Calculated properties

crystal & space group & case & method & remark & magnetic moment per atom [μB/atom] \\
\hline
FeVN2Br2 & P-6m2 & - & PBE+D2 & - & 0.7 \\
TiAu₂ & I4/mmm & - & GGA-PBEsol & - & 0.1 \\
Ni4N & Pm-3m & - & WC & - & 0.3 \\
Co₂RhNiP₂ & P6̄2m & - & r²SCAN & - & 0.3 \\
monoclinic CuF₂ & - & -1.5% [001] uniaxial strain & r²SCAN & not the ground state & 0.3 \\
TaMnB₂ & Amm2 & - & vdW-DF-C09 & - & 0.4 \\
Sr2TiMnO6 & P4/mmm & -1% uniaxial strain along [100] & GGA-PBEsol & not the ground state & 0.3 \\
K₂SrNiN₆O₁₂ & Fm3̄ & - & AM05 & - & 0.1 \\
honeycomb Na₂IrO₃ & - & -1.2% [010] uniaxial strain & GGA-PBEsol & - & 0.2 \\
Na₂NiGeO₄ & P3̄m1 & - & GGA-PBE & - & 0.1 \\
TiMoN₂ & P3̄m1 & - & GGA-PBE & - & 0.1 \\
NbMoO₅ & Amm2 & -1.5% [001] uniaxial strain & GGA-PBEsol & - & 0.1 \\
NdLaBr₄ & - & isolated sheet, under an in-plane biaxial strain of +6% & GGA-PBEsol & - & 0.7 \\
CrMnAs₂ & Pnnm & - & GGA-PBEsol & - & 1.2 \\
Sr₂RuTiO₆ & P4/mmm & - & DFT-LDA & doubtful & 0.0 \\
HfVS4 & - & sheet, +1% biaxial strain in its plane & MS2 & - & 0.2 \\
TiOF & R3̄m & - & r²SCAN & - & 0.3 \\
Nb₃VO₈ & Cmmm & - & GGA-PBEsol & - & 0.3 \\
CuAgCr2Ti2S8 & Imm2 & +1% uniaxial strain along [100] & r²SCAN & - & 0.4 \\
Nb₂TiVO₈ & Cm & - & HSE & - & 0.2 \\
Sc₂Cr₂O₇ & I4₁/amd & - & PBE+U & - & 0.0 \\
IrCo & P6₃/mmc & under biaxial strain of +1.2% in the (0001) plane & GGA-PBE & not the ground state & 0.9 \\
MnZnS2 & P-3m1 & - & GGA-PBE & not the ground state & 1.2 \\
KCrAs & P4/nmm & - & DFT-LDA & - & 0.0 \\